Calculated properties

1. GaS [C2/m, no. 12], isolated sheet, layer count 2: DFT-LDA hole eff. mass (directional harmonic avg.) 1.665 m₀